Calculations on an In atom (with a share of the trapped electrons; neighbours O at 2.19, 2.19, 2.19 and 2.37 Å; nearest metal In at 2.86 Å; 2.92 Å from the defect) at an O vacancy holding one H (charge -1; as H on metal; the missing O was bonded to 1 In and 2 Zn; nearest metals Zn at 1.9 Å, Zn at 2.3 Å, Zn at 2.9 Å, In at 2.9 Å and Zn at 3.3 Å) in amorphous InGaZnO_x (In/Ga/Zn molar ratio 1/1/2) with r²SCAN (remark: a learned potential made the glass; it may ionize in a larger cell; metals trap two of the electrons, and in HSE06 such forms are almost never as stable as charge +1; includes a lasting rearrangement of the glass) yield a change in s-orbital occupation in the atomic sphere relative to the same atom in the defect-free structure of 0.17.